Calculated properties

formula  space group  system  functional  remark  result
ordered Hf0.5Zr0.5O2  Pc, #7  complex formed by N on the O site and Ta on the Hf site, polar orthorhombic phase, Hf and Zr in alternate (001) planes, charge -2, on the O site with 2 Hf at 2.13 to 2.25 Å and 2 Zr at 2.13 to 2.26 Å, atom: Ta with 1 N at 1.98 Å and 5 O at 2.06 to 2.23 Å, part of the defect  r2SCAN ΔSCF  such values missed their lab check, which had only other elements; the frozen core may make Ta's shifts 10 to 20% too large  core-level Ta 4f binding-energy shift (relative to Ta on Hf's site at charge +1) -3.01 eV; initial-state part of the Ta 4f shift (relative to Ta on Hf's site at charge +1) -2.40 eV; final-state (screening) part of the Ta 4f shift (relative to Ta on Hf's site at charge +1) -0.61 eV
monoclinic zirconium dioxide  -  complex formed by Ta on the Zr site and an O vacancy, charge +1, on the O site with 4 Zr at 2.15 to 2.27 Å, atom: Ta with 6 O at 1.94 to 2.24 Å, part of the defect  r2SCAN ΔSCF  such values missed their lab check, which had only other elements; the frozen core may make Ta's shifts 10 to 20% too large  core-level Ta 4f binding-energy shift (relative to Ta on Zr's site at charge +1) -1.08 eV; initial-state part of the Ta 4f shift (relative to Ta on Zr's site at charge +1) -0.64 eV; final-state (screening) part of the Ta 4f shift (relative to Ta on Zr's site at charge +1) -0.44 eV